Calculated properties

We ran DFT-LDA on Cr at the Ti position in rocksalt titanium carbide (x_Cr = 12.5%) (remark: doubtful: the smearing may have much effect on the result) and found that its net spin magnetisation per cell is 0.000 μB and its largest atomic spin magnetic moment is 0.000 μB.
We ran DFT (PBEsol) on a (0001)-oriented film of calcium (thickness ≈ 13 Å, Cd substituted for the outermost Ca) and found that its work function φ is 3.55 eV.
We ran DFT (PBEsol) on Cu at the Pt position in Pt6Pd2B (space group Fm-3m, No. 225) (on 1 of 24 sublattice sites) and found that its near-Fermi-level density of states (DOS, window half-width ≈ 0.4 eV) is 1.174 states/eV per atom.
When TiNbAu (space group P4/nmm, No. 129) is calculated with PET-MAD-S 1.6 (machine-learned potential), the average volume per atom is 17.3 A^3/atom.
We ran DFT-LDA on HfZrSSe3 (space group Cm, No. 8) and found that its electron band mass is 0.43 m_e.
When CaLa2Ni2 (space group Cmmm) is calculated with r2SCAN meta-GGA, the average volume per atom is 26.7 A^3/atom.
We ran DFT (PBEsol) on a (11-20)-oriented film of ZnAlPS (film thickness ~13 Å, plane indexed on the ordered lattice, As replacing the outermost P atoms) and found that its ionisation energy is 5.77 eV.
When BaPtGaSnGe (space group Aem2, No. 39) is calculated with PET-OMAD-S (machine-learned potential), the formation energy from the elements is -0.68 eV atom⁻¹.